HSE06 (partly with r2SCAN force constants) + T-matrix and Boltzmann transport run on 4H-SiC, barium replacing silicon (BaSi), 4H polytype, quasicubic silicon site, -2 charge state, defect density 1 × 10²⁰ cm⁻³, without phonon-electron scattering (remark: the same calculation in r2SCAN missed its lab check on dopants that give free carriers; the defect's scattering is probably a little low; from a small supercell, whose images affect the defect strongly) finished: lattice thermal conductivity perpendicular to the c axis at 300 K = 133 W/mK, c-axis lattice thermal conductivity κL at 300 K = 119 W/mK
HSE06 (partly with r2SCAN force constants) + T-matrix and Boltzmann transport run on ZnInGaO4 (R3m), N on O's site, ordered model, (3 Ga + 1 Zn)-coordinated O site, charge -1, no free-carrier scattering, averaged over directions (remark: the same calculation in r2SCAN missed its lab check on dopants that give free carriers; the defect's scattering is probably a little low; the real, disordered material conducts heat much less well) finished: kL (300 K, defect conc. 1e17 cm⁻³) = 25.4 W/mK, lattice thermal conductivity (LTC) with 1 × 10^18 defects/cm^3 at T = 300 K = 25.4 W/mK, phonon contribution to the thermal conductivity at 300 K with 1 × 10¹⁹ defects per cm³ = 25.3 W/mK, lattice heat conductivity for 1 × 10²⁰ defects per cubic centimetre at 300 K = 24.4 W/mK, phonon thermal conductivity at 300 K and a defect density of 1 × 10²¹ cm⁻³ = 19.8 W/mK
HSE06 (partly with r2SCAN force constants) + T-matrix and Boltzmann transport run on wurtzite AlN (P63mc), Fe on Al's site, neutral, 5 unpaired electrons, averaged over directions (remark: the same calculation in r2SCAN missed its lab check; leaves out scattering by the defect's spin or reorientation) finished: kL (300 K, defect conc. 1e17 cm⁻³) = 340 W/mK, lattice thermal conductivity (LTC) with 1 × 10^18 defects/cm^3 at T = 300 K = 336 W/mK, phonon contribution to the thermal conductivity at 300 K with 1 × 10¹⁹ defects per cm³ = 305 W/mK, lattice heat conductivity for 1 × 10²⁰ defects per cubic centimetre at 300 K = 200 W/mK, phonon thermal conductivity at 300 K and a defect density of 1 × 10²¹ cm⁻³ = 84.3 W/mK
r2SCAN + T-matrix and Boltzmann transport run on corundum (Al₂O₃), interstitial arsenic atom (Asᵢ), q = +3, without phonon-carrier scattering, orientational average (remark: this method missed its lab check on dopants that give free carriers; the defect's scattering is probably a little low) finished: kL (300 K, defect conc. 1e17 cm⁻³) = 39.5 W/mK, lattice thermal conductivity (LTC) with 1 × 10^18 defects/cm^3 at T = 300 K = 39.2 W/mK, phonon contribution to the thermal conductivity at 300 K with 1 × 10¹⁹ defects per cm³ = 36.7 W/mK, lattice heat conductivity for 1 × 10²⁰ defects per cubic centimetre at 300 K = 25.6 W/mK, phonon thermal conductivity at 300 K and a defect density of 1 × 10²¹ cm⁻³ = 12.3 W/mK